Task: estimate the PET-MAD-S 1.6+D3(BJ) (machine-learned potential) result for AlIn3Sb4 in P-43m, no. 215.
Answer: energy of mixing from InSb and AlSb in the F-43m structure 9.107 meV/atom